Calculated properties

crystal  space group  method  cell parameter a [Å]  cell parameter along the b axis [Å]  lattice constant c [Å]  D_calc [g/cm^3]  average nearest-neighbour interatomic distance [Å]  angle β between the conventional lattice vectors a and c [deg]
Ba3TcO6  C2/m, no. 12  DFT-r2SCAN  10.44  6.054  6.313  6.038  2.133  123.3